With r²SCAN+rVV10, we obtain for a C atom (in C12H14Hf; bonded to H, 2 C and Hf; one of 8 alike) of the adsorbed product of the step O-H* + O-Hf(MeCp)2(OMe)* → (O)2Hf(MeCp)2* + MeOH (earlier: Hf(MeCp)2Me(OMe) binds at O-H and loses Me as CH4) on SiO2 (amorphous, 4.1 surface OH per nm²) (areal coverage of 0.69 per square nanometer) (remark: one small patch, and a learned potential made the glass; the surface is metastable, as it has a lower form; the product may have lower forms) an interatomic distance between bonded C and H atoms of 1.08 Å, a d_min(C–C) of 1.41 Å, a longest C-C bond distance of 1.43 Å, an interatomic distance between bonded C and Hf atoms of 2.50 Å and a height h above the top non-H atom of the adsorbate-free slab of 2.9 Å.